1. alpha-Al2O3 (R-3c), Ta on Al's site, charge 0, spin 1, about C3 symmetry: r2SCAN on HSE06 geometries net spin on all the Al atoms 0.07 electrons, net spin on all the O atoms 0.53 electrons, net spin on all the Ta atoms 1.40 electrons
2. wurtzite AlN (P63mc), zinc atom occupying an aluminum lattice site (Zn_Al), charge +1, spin 1, about Cs symmetry: PBEsol on HSE06 geometries net spin on all the Al atoms 0.05 electrons, net spin on all the N atoms 1.83 electrons, net spin on all the Zn atoms 0.12 electrons
3. ordered Hf0.5Zr0.5O2 (Pc), defect pair of a tantalum atom occupying a hafnium lattice site and an aluminum atom occupying a hafnium lattice site (Ta_Hf–Al_Hf), polar orthorhombic phase, Hf and Zr in alternate (001) planes, charge +1, spin 1/2, about C1 symmetry: r2SCAN on HSE06 geometries net spin on all the Al atoms -0.01 electrons, net spin on all the Hf atoms -0.01 electrons, net spin on all the O atoms 1.03 electrons, net spin on all the Ta atoms 0.00 electrons, net spin on all the Zr atoms -0.01 electrons
4. 4H-SiC (P63mc), defect pair of a boron atom occupying a carbon lattice site and an aluminum atom occupying a silicon lattice site (B_C–Al_Si), 4H polytype, charge -1, spin 1/2, on the hexagonal site of Si and the quasi-cubic site of C, about Cs symmetry: r2SCAN on HSE06 geometries net spin on all the Al atoms 0.14 electrons, net spin on all the B atoms 0.46 electrons, net spin on all the C atoms 0.32 electrons, net spin on all the Si atoms 0.07 electrons